DFT results

tetragonal Mg3 Mn1 Ni2 [P4/mmm, No. 123] by GGA-PBEsol (remark: not the ground state) -> bulk modulus 76 GPa
cubic Hf1 Pt3 [Pm-3m, No. 221], lattice fixed to that of CrPt3 by r²SCAN -> bulk modulus 372 GPa
cubic Cs2 F6 Na1 Yb1 [Fm-3m, No. 225] by SevenNet-0 (machine-learned potential) -> bulk modulus 32 GPa
tetragonal Fe1 Mn3 Pt4 [P4/mmm, No. 123] by rVV10 (remark: not the ground state) -> bulk modulus 167 GPa
tetragonal Al2 Cu1 Ir2 Mn1 Zr2 [P-4m2, No. 115] by MACE-MPA-0 (machine-learned potential) -> bulk modulus 152 GPa
trigonal Al2 C2 Nb1 Zr3 [P3m1, No. 156], lattice fixed to that of Zr3NbIn2C2 by GGA-PBEsol -> bulk modulus 107 GPa
orthorhombic Co1 Ir1 Sr1 [Imma, No. 74] by GGA-PBEsol -> bulk modulus 119 GPa
orthorhombic Hf1 O4 Pt1 [Cmmm, No. 65] by SevenNet-l3i5 (machine-learned potential) -> bulk modulus 229 GPa
cubic Cu1 Ru1 Sc2 [Fm-3m, No. 225] by vdW-DF3-opt1 -> bulk modulus 130 GPa
orthorhombic Cu2 Ge1 S2 Te1 [Imm2, No. 44] by SG4 -> bulk modulus 76 GPa
orthorhombic Ag2 Cs2 Se4 Zr1 [C222, No. 21] by SevenNet-0+D3(BJ) (machine-learned potential) -> bulk modulus 23 GPa
Li2CdSiS2Te2 [C2], on the lattice of Li2ZnSiS2Te2 by PET-OMat-S (machine-learned potential) -> bulk modulus 44 GPa